[r²SCAN+rVV10] a-Si3N4 with an areal density of 4.3 per nm² for NH2 and 4.3 per nm² for NH, reaction N-H* + TiCl4 → N-TiCl3* + HCl at a full inhibitor layer of acetylacetone (enol) (bound by Hacac + NH2* → C5H7O2* + NH3; 3.4 per nm²), less one molecule per cell,, 1.16 nm² cell (remark: one patch of a glass that a learned potential made; the slab has a lower form): Bader partial charge on the reacting N atom in the transition-state structure = -1.65 e, Bader partial charge on the reacting H atom in the transition-state structure = 0.34 e, Bader partial charge on the reacting Ti atom in the transition-state structure = 2.14 e, Bader partial charge on the reacting Cl atom in the transition-state structure = -0.38 e